Calculated properties

raspite (WPbO4) was studied in r2SCAN, where its mean Pb on-site force constant equals 89 N/m, its mean W on-site force constant equals 756 N/m and its mean O on-site force constant equals 235 N/m.
Sn2Zn2Sb3P in C2 was studied in r²SCAN+rVV10, where its mean Zn on-site force constant equals 96 N/m, its mean Sn on-site force constant equals 149 N/m, its mean Sb on-site force constant equals 137 N/m and its mean P on-site force constant equals 156 N/m.